DFT results

* ion-pair production in the gas phase (e + GeH3Br → GeH2Br⁺ + H⁻ + e): ωB97M-V//ωB97X-D3(BJ) (remark: not checked against measurements) thermochemical threshold energy at 0 K 10.53 eV
* a Si dangling bond (backed by three O) near the interface of SiO2 on Si0.75Ge0.25(110) strained to Si, 4.3 Å into the amorphous SiO2 from interface 2, total charge 0, reaction: Si• + H2O → Si-OH + H: r2SCAN+rVV10 (remark: one path at one site in one model; an end point may not be fully relaxed; not checked against measurements) forward barrier 0.13 eV, reverse barrier 0.75 eV, reaction energy (final less initial state) -0.62 eV
* amorphous In-Ga-Zn oxide (In:Ga:Zn = 1:4:1), O atom (bonded to 2 In and 1 Zn at 1.97 to 2.15 Å), defect-free, quenched sample 1: LAK on r2SCAN geometries (remark: such values missed their lab check; a learned potential made the glass; the sign means little, as η is near 1) quadrupole coupling C_Q of ¹⁷O -3.70 MHz
* gas-phase reaction Ti(OMe)4(PH3) → Ti(OMe)4 + PH3: r2SCAN-D4//PBE0-D3(BJ) (remark: not checked against measurements; a ligand is only loosely held) bond dissociation enthalpy at 298 K 9.9 kJ/mol
* the gas-phase dissociative ionization e⁻ + Sn(OH)(OiPr) → Sn(OH) + OiPr⁺ (rearranged) + 2 e⁻: ωB97M-V//ωB97X-D3(BJ) (remark: not checked against measurements) thermochemical threshold energy at 0 K 9.12 eV
* the gas-phase reaction GeMe3(CF3) → GeMe3 + CF3: r2SCAN-D4//PBE0-D3(BJ) bond dissociation enthalpy at 298 K 318.6 kJ/mol
* reaction MoBr4* + Al* → MoBr3* + AlBr* on the Mo(110) surface: r2SCAN+rVV10//rev-vdW-DF2 (remark: the same calculation in rev-vdW-DF2 missed its lab check; close to its periodic image, so may depend on the cell's size; a reactant or product has no intact minimum; further bonds break past the saddle) activation barrier from the separately adsorbed reactants 0.52 eV
* atom of fluorine adsorbed on OH- and H-functionalized Si(100)-2×1 (one of each on every dimer, OH groups aligned on the same side of the row), adsorbate density 0.85 nm^-2: r2SCAN+rVV10 (remark: a bond of the surface opens) vacuum level shift on adsorption -0.03 eV, magnitude of the adsorbate's Hirshfeld spin moment 0.00 μB
* unsupported 6-cation-layer (100) slab cleaved from ferroelectric o-HfO2 (Pca21), polar axis ∥ c, biaxial strain ε = -3%, uncapped: r2SCAN+rVV10 (remark: not checked against measurements) in-plane stress along the cell's 4.86 Å edge (of the equally strained bulk crystal, positive if tensile) -12.80 GPa, in-plane stress perpendicular to the cell's 4.86 Å edge (of the equally strained bulk crystal, positive if tensile) -12.89 GPa, in-plane shear stress magnitude along the cell's 4.86 Å edge (of the equally strained bulk crystal) 0.02 GPa, surface stress along the cell's 4.86 Å edge (positive if tensile) 0.73 N/m, surface stress perpendicular to the cell's 4.86 Å edge (positive if tensile) 0.13 N/m, magnitude of the shear surface stress along the cell's 4.86 Å edge 5.23 N/m
* hydrolytic cleavage of the silicon–germanium bond of the SiGe model compound SiH(OH)2-GeH3 by H2O in an aqueous medium, in pure water, 3 extra waters treated explicitly, direct reaction without adduct formation, not the most favorable pathway found: LC-ωPBE-D3(BJ)/SMD//B3LYP-D4 (remark: this method missed its lab check; ωB97M-V's barriers for Ge and SiGe are far above those from measured etch rates) Gibbs energy barrier at 25 °C (largest rise from the reactants or any minimum reached first) 92.0 kJ/mol
* H_i near the SiO2/4H-SiC interface, polar (0001) and (000-1) faces, 2.0 Å into the amorphous SiO2 from interface 2, the C face, (000-1), of 4H-SiC against SiO2, bonded to 1 O at charge +1, bonded to 1 C at charge -1: HISS (remark: one site in one model; shallow levels aren't counted; the H stays a proton, with its electrons on the stack's own atoms; its depth differs with its charge) stable charge with the Fermi level at the VBM of 4H-SiC 1 e, stable charge with the Fermi level at the CBM of 4H-SiC -1 e
* β-Si3N4(0001) with 6.0 NH2 and 6.0 NH per nm², reaction N-Hf(NH2)2(NMe2)* + NH3 → N-Hf(NH2)3* + HNMe2 (co-reactant's ligand exchange; following N-H* + Hf(NMe2)4 → N-Hf(NMe2)3* + HNMe2 and then N-Hf(NMe2)3* + NH3 → N-Hf(NH2)(NMe2)2* + HNMe2 and then N-Hf(NH2)(NMe2)2* + NH3 → N-Hf(NH2)2(NMe2)* + HNMe2; the grafted Hf is bonded to one N, one NH and one NH2 of the surface), 1.50 nm² cell: ωB97M-V//r2SCAN+rVV10 (remark: r2SCAN+rVV10 missed its lab check on barriers) activation barrier (from the adsorbed state) 1.02 eV, transition-state energy (relative to the separated reactants) 0.34 eV, reverse barrier (from the adsorbed products) 0.87 eV, overall barrier (largest rise from any state to a later one, desorption included) 1.05 eV